interstitial Rh in amorphous SiBCN containing 8% H (q = -1, ensemble mean over amorphous models, lowest-energy site in each) was studied in DFT (r2SCAN) (remark: this method missed its lab check; the glass is a bond-switching model; the guest binds to a flaw of the glass in some cells), where its separation of the rhodium atom from its closest neighbor equals 2.04 angstrom.
A nearest-neighbor As$_{Ga}$–V$_{Ga}$ pair in ZB gallium arsenide (charge -2, spin 1/2, about Cs symmetry, nucleus: Ga with 4 As at 2.44 to 2.49 Å, 10.07 Å from the atom with the most spin) was studied in r²SCAN on HSE06 geometries (remark: rough, as it's sensitive to the k-mesh; the isotropic part lacks core polarization; in a test radical the isotropic part was over 25% off the all-electron value), where its isotropic hyperfine parameter a(⁶⁹Ga) equals 44.0 MHz and its ⁶⁹Ga anisotropic hyperfine parameter b (A∥ = a + 2b) equals 2.15 MHz.
Within DFT (r2SCAN), a Ga atom (with a share of the trapped electrons; neighbours O at 1.87, 1.90 and 2.02 Å; nearest metal Zn at 2.52 Å; 3.63 Å from the defect) at interstitial H (charge -1; as a hydroxyl; nearest metals Ga at 2.4 Å, In at 2.8 Å, Zn at 2.9 Å, Zn at 3.0 Å and Ga at 3.6 Å) in amorphous InGaZnO_x (In/Ga/Zn molar ratio 3/2/1) (remark: a learned potential made the glass; it may ionize in a larger cell; metals trap two of the electrons, and in HSE06 such forms are almost never as stable as charge +1; includes a lasting rearrangement of the glass) is found to have a number of s electrons gained within the atom's sphere on introducing the defect of 0.14.
Within optB88-vdW//rev-vdW-DF2, (CH3)2NNH2(ads) → CH3N(CH2)NH2(ads) + H(ads) on Ru(0001) at a PF3 precoverage of 2.9 nm⁻² (slab area 1.02 × 10⁻¹⁴ cm² per cell) (remark: the same calculation in rev-vdW-DF2 missed its lab check on clean surfaces' barriers; any barrier to entering the layer is left out) is found to have a transition-state level on the energy profile, with the gas-phase reactant as zero of -1.41 eV.
Within r²SCAN+rVV10, the band of the C-C stretch of CH3 bonded to C (the lower in wavenumber of 2 such; 2 modes per cell) at the reacting site after the step O-H* + SiMe3(NEt2) → O-SiMe2(NEt2)* + CH4 on amorphous SiO$_2$ surface with 4.1 OH groups per nm² (simulation cell of 1.5 nm²) (remark: such values missed their lab check in r2SCAN+rVV10; one small patch, and a learned potential made the glass; the product may have lower forms) is found to have an intensity-weighted average harmonic wavenumber of 895 cm^-1.
A nearest-neighbor Sr$_{Hf}$–Ta$_{Hf}$ pair in HfZrO$_4$ (HZO) (space group Pc, No. 7) (polar orthorhombic phase, Hf and Zr in alternate (001) planes, charge -2, spin 1/2, about C1 symmetry, nucleus: Zr with 7 O at 2.07 to 2.23 Å, 3.44 Å from the atom with the most spin) was studied in hybrid DFT (HSE06) (remark: hardly checked against measurements for such a metal; the isotropic part lacks core polarization), where its b(⁹¹Zr) (axial hf coupling, A∥ = a + 2b) equals -0.58 MHz.
Within RPBE on r²SCAN geometries, the Re$_{Ru}$ defect in intermetallic RuTi (space group Pm$\bar{3}$m, No. 221) (remark: not checked against measurements) is found to have a heat of solution of rhenium (references: bulk Re and bulk Ru) of 0.48 eV.
The band of the C-C stretch of CH3 bonded to C (one mode per cell) at the reacting site before the step Et* → CH2=CH2* + H* (earlier: Et is adsorbed alone) on bare Mo(110) surface (simulation cell of 1.1 nm²) was studied in rev-vdW-DF2 (remark: such values missed their lab check in r2SCAN+rVV10), where its harmonic wavenumber equals 949 cm^-1.
the gas-phase protolysis MoHCp2F + HF → MoCp2F2 + H2 was studied in PBE0-D3(BJ)//ωB97X-D3(BJ) (remark: the same calculation in ωB97M-V missed its lab check on transition metals' reaction enthalpies), where its enthalpy of reaction at 298 K equals -3.9 kJ/mol.
Within HSE06 on r²SCAN geometries, an O atom (of a hydroxyl; neighbours In at 2.03 Å (which has 4 O), In at 2.17 Å (6 O); H at 0.969 Å; 0.97 Å from the defect) at interstitial H (charge +1; as a hydroxyl; nearest metals In at 2.4 Å, In at 2.4 Å, In at 3.0 Å, Ga at 3.1 Å and Ga at 3.1 Å) in a-InGaO (In:Ga = 2:1) (remark: such values missed their lab check; a learned potential made the glass) is found to have a nuclear quadrupole coupling constant C_Q of ¹⁷O of 8.06 MHz and a η (EFG) of 0.57.
HCN/D0_23-ZrAl$_3$(110) (Al-terminated) was studied in rev-vdW-DF2, where its ΔE$_{ZPE}$,ads equals 0.04 eV, its q$_{Bader}$(ads) equals -2.43 e, its adsorption-induced work function change at a coverage of one adsorbate per 1.47 nm² equals 0.04 eV and its highest unscaled harmonic adsorbate frequency ω$_{max}$ equals 2818 cm^-1.
Within RPBE on r²SCAN+rVV10 geometries, (001)-oriented polar orthorhombic Hf$_{0.5}$Zr$_{0.5}$O$_2$ (space group Pca2_1) between short-circuited titanium-terminated TiN(111) electrodes (8 cation planes thick, ordered alloy, rock-salt TiN strained to fit the film, abrupt single-domain model, polarization counted from cubic fluorite, with 1/2 O added and 1/2 H added for each outermost cation at its top interface, at the bottom electrode) (remark: the same calculation in r2SCAN+rVV10 missed its lab check; includes any change in the interface's bonding) is found to have a change in electron barrier height on polarisation reversal (pointing away from the electrode minus towards it) of 0.55 eV.
Within HSE06 on r²SCAN geometries, an O atom (neighbours Zn at 1.87 Å (which has 4 O), Ga at 1.93 Å (5 O), In at 2.11 Å (5 O); 2.56 Å from the defect) at interstitial H (charge -1; as H on metal; nearest metals In at 1.8 Å, In at 2.1 Å, In at 2.8 Å, Ga at 3.1 Å and In at 3.2 Å) in amorphous InGaZnO_x (In/Ga/Zn molar ratio 2/1/1) (remark: such values missed their lab check; a learned potential made the glass; usually not the lowest form at this charge) is found to have a nuclear quadrupole coupling constant C_Q of ¹⁷O of 5.28 MHz and a η (EFG) of 0.48.
a single interstitial Rh atom in a-GeSe$_2$ (q = -1 e, Fermi level in mid-gap, arithmetic mean over the global-minimum sites of the cells) was studied in r²SCAN+rVV10 on r²SCAN geometries (remark: not checked against measurements; a learned potential made the glass; the guest binds to a flaw of the glass in some cells), where its solution energy referenced to bulk Rh equals -0.62 eV and its solution energy referenced to the isolated Rh atom equals -6.41 eV.
An O atom (neighbours Ga at 1.86 Å (which has 3 O), Ga at 1.87 Å (4 O), Ga at 2.18 Å (4 O); 2.77 Å from the defect) at an O vacancy with one H 2.4 Å away (charge -1; as H on metal; the missing O was bonded to 2 Ga and 1 Zn; the metals nearest to the vacant site are Ga at 1.5 Å, Zn at 1.7 Å, Ga at 2.1 Å, Ga at 2.6 Å and Ga at 2.9 Å) in amorphous Ga-Zn oxide (Ga:Zn = 5:1) was studied in HSE06 ΔSCF on r²SCAN geometries (remark: not checked against measurements; a learned potential made the glass; metals trap two of the electrons; without the cell's charged background, about 0.2 eV higher per unit of positive charge), where its XPS chemical shift ΔE$_b$ of the O 1s level relative to its mean in the defect-free film equals -0.56 eV.
A nearest-neighbor F$_{N}$–V$_{Ga}$ pair in wurtzite gallium nitride (global-minimum configuration found for each charge state) was studied in DD-r²SCAN (remark: not checked against measurements), where its relaxation volume in charge state 0 equals 4.4 Å³, its slope of the defect formation energy versus biaxial strain in the (001) plane (tensile positive) for charge state 0 equals -87 meV/%, its lowest slope of formation energy vs. tensile strain among defect orientations, uniaxial stress along [100], charge 0 equals -41 meV/% and its rate of change of the formation energy with uniaxial-stress tensile strain along [100], q = 0, highest value over orientations equals -11 meV/%.
the reaction Co(tmeda)Cl2* + O* → Co(CH3N(CH3)CH2CHN(CH3)CH3)Cl2* + OH* on Co(0001) (tmeda: tetramethylethylenediamine) was studied in harmonic transition-state theory on RPBE//rev-vdW-DF2 (remark: the barrier may be far too high, as the path may not begin at the reactant's lowest pose; further bonds break past the saddle), where its log10 of the reverse rate constant in s⁻¹ at 300 °C, per site at unit coverages equals 8.4.
Within RPBE, Zn substituting for Al at the coincidence interface of Al-terminated θ-CuAl2(001) with TiN(001) (one solute atom per 0.72 nm², matched at 1:4 surface cells, rotated by 0°, TiN strained by 0.3% and 0.3%) (remark: the same calculation in r2SCAN missed its lab check; an idealized interface, with no sites tried inside the TiN) is found to have a Rice-Wang ΔW$_{sep}$ per solute, solute retained on the cleaved TiN surface (< 0 embrittling) of 1.08 eV.
Within r²SCAN+rVV10 on rescaled rev-vdW-DF2 geometries, a layer of atomic H on the Si-terminated hexagonal MoSi2(10-11) surface (H areal density 9.8 atoms nm⁻²) (remark: the same calculation in rev-vdW-DF2 missed its lab check on pure metals) is found to have an average H binding energy per atom relative to gas-phase ½ H$_2$, negative when exothermic of -0.34 eV.
A nearest-neighbor Sn$_{Ga}$–Zn$_{Ga}$ pair in InGaZnO$_4$ (IGZO) (space group P2/m, No. 10) (Ga and Zn ordered in rows, charge +1, spin 1/2, about C1 symmetry, nucleus: Sn with 5 O at 1.97 to 2.06 Å, part of the defect, 4.03 Å from the atom with the most spin) was studied in r²SCAN on HSE06 geometries (remark: the isotropic part lacks core polarization), where its isotropic ¹¹⁹Sn hyperfine coupling constant A$_{iso}$ equals 24.5 MHz and its anisotropic ¹¹⁹Sn hyperfine coupling constant b (A∥ = a + 2b) equals -0.29 MHz.
An O atom (bonded to 2 In, 1 Ga and 1 Zn; 3.59 Å from the defect) at an O vacancy (charge 0; the missing O was bonded to 2 In and 1 Ga; nearest metals Ga at 1.5 Å, In at 1.6 Å, In at 2.3 Å, In at 3.2 Å and In at 3.5 Å) in amorphous InGaZnO_x (In/Ga/Zn molar ratio 10/1/1) was studied in HSE06 on r²SCAN geometries (remark: such values missed their lab check; a learned potential made the glass), where its nuclear quadrupole coupling constant C_Q of ¹⁷O equals 3.70 MHz.
Within r²SCAN+rVV10, the reaction Ge-Se + NH3 → Ge-NH2 + H-Se of one molecule with one Ge-Se bond in non-crystalline GeSe (post-reaction structure for a 2.4 Å scissile bond chosen as representative, where the attacked germanium had 4 Se ligands and the leaving selenium bound 2 Ge at 98° to the bond) (remark: a learned potential made the glass) is found to have an internuclear distance r between the attacked germanium and the leaving selenium of 3.38 angstrom, a Ge(attacked)–N(molecule) distance of 1.86 angstrom, a separation of the migrating hydrogen from the molecule-derived nitrogen of 3.27 angstrom and a distance d(Se–H) between the leaving and transferred atoms of 1.49 angstrom.
Within RPBE//rev-vdW-DF2, Ni(CH2CHCH2)Cp adsorbed on Al/Ni-terminated NiAl(110) precovered with 22.4 Ni per nm² (A = 0.94 nm²) (remark: the same calculation in rev-vdW-DF2 missed its lab check on clean surfaces; it binds differently on the clean surface) is found to have a change in E$_{ads}$ with respect to the pristine surface (positive = less strongly bound) of -1.80 eV.
Within DFT (r2SCAN), an unsupported Ø 0.61 nm nanowire with [0001] axial orientation, made of intermetallic Cu$_2$Al$_3$ (space group P$\bar{3}$m1, No. 164) (10-atom Al$_6$Cu$_4$ repeat unit) (remark: not checked against measurements; partly reconstructed from the ideal cut) is found to have an energy per atom relative to the bulk crystal at 0 K of 0.917 eV atom⁻¹ and an effective surface energy γ$_{eff}$ at 0 K (excess energy per nominal area) of 1.54 J/m².